Crystal & System & Method & Remark & Gibbs energy change ΔG for forming the prereaction complex from the separated reactants at 25 °C [kJ/mol] & Free energy of TS1 with respect to the isolated reactants at 25 °C (Si–O formation with 2 H transfers) [kJ/mol] & Gibbs free energy of the first intermediate (adduct) relative to the separated reactants at 25 °C [kJ/mol] & G_rel of the 2nd TS (H transfer, 25 °C, reference: reactants at infinite separation) [kJ/mol] & ΔG of the second intermediate vs. separated reactants (adduct, 25 °C) [kJ/mol] & ΔG‡(TS3) relative to separated reactants (Si–O scission + 2 H transfers, 25 °C) [kJ/mol] \\
\hline
the aqueous cleavage of the Si-O bond of Si(OH)3-OAl(OH)2(H2O) (a cluster model of a silicate of Al) by H3PO4 & 3 further explicit waters, etchant at 1 mol/L, associative path & r²SCAN-D4/SMD//B3LYP-D4 & this method missed its lab check; includes the metal's uptake of water; the metal may hold too few waters; forms with a further bridge, which can be much lower, were left out & -26.2 & 28.4 & 16.7 & 23.6 & 21.8 & 29.3 \\